Simulation summary

DFT (r2SCAN) run on YGaN2 [Pna2_1], (320) facet finished: surface energy = 1.4 J/m²
DFT (r2SCAN) run on La2NiGeO6 [R-3], (11-20) facet finished: surface energy = 1.2 J/m²
DFT (r2SCAN) run on TiCoB3 [Cmcm], (131) facet, no spin finished: surface energy = 2.9 J/m²
DFT (r2SCAN) run on Ba5In4Se3 [I4/mmm], (001) facet finished: surface energy = 0.3 J/m²
r²SCAN+U+rVV10 run on CuTcO4 [Pbcn], (110) surface finished: surface energy = 0.5 J/m²
r²SCAN+rVV10 run on Cd14GeTe16 [P1], (010) surface (remark: may be polar) finished: surface energy = 0.4 J/m²
DFT (r2SCAN) run on SrCo2F6 [P-31m], (11-22) facet finished: surface energy = 0.6 J/m²
DFT (r2SCAN) run on La2Be2O5 [C2/c], (001) facet finished: surface energy = 1.3 J/m²
DFT (r2SCAN) run on TiPd2 [I4/mmm], (001) surface finished: surface energy = 1.8 J/m²
DFT (r2SCAN) run on Cs2HfW2TeO12 [C2/m], (101) surface (remark: may be polar) finished: surface energy = 1.3 J/m²
r²SCAN+rVV10 run on LiPtSc6I12 [R-3], (10-11) surface finished: surface energy = 0.2 J/m²
r²SCAN+rVV10 run on Co4GaGeAs2 [Pm], (111) facet finished: surface energy = 1.8 J/m²
DFT (r2SCAN) run on PdHf7O16 [P1], (021) surface (remark: may be polar) finished: surface energy = 1.4 J/m²
r²SCAN+rVV10 run on CaPbS2 [Fd-3m], (210) facet finished: surface energy = 0.6 J/m²
DFT (r2SCAN) run on Li2NiAl [F-43m], (111) facet, no spin finished: surface energy = 0.8 J/m²
DFT (r2SCAN) run on Na2Li2Cu6Mg2As4S13 [I222], (100) surface finished: surface energy = 0.5 J/m²
DFT (r2SCAN) run on Na2Li2ZnTeO6 [Fddd], (011) facet finished: surface energy = 0.7 J/m²
DFT (r2SCAN) run on CuHgPS4 [Pna2_1], (010) facet finished: surface energy = 0.2 J/m²
r²SCAN+rVV10 run on BaLu2S4 [Pnma], (001) facet finished: surface energy = 0.9 J/m²
DFT (r2SCAN) run on Li2Mo3Se4 [R-3], (10-11) facet finished: surface energy = 0.3 J/m²
DFT (r2SCAN) run on Zr3Ti2Si3 [Fmm2], (001) facet finished: surface energy = 1.8 J/m²
DFT (r2SCAN) run on Na23Sb7S31 [C2], (010) surface finished: surface energy = 0.3 J/m²
DFT (r2SCAN) run on TaPd12 [Im-3], (321) facet finished: surface energy = 1.7 J/m²
DFT (r2SCAN) run on MgZnGaS3Cl [P2/c], (100) facet finished: surface energy = 0.0 J/m²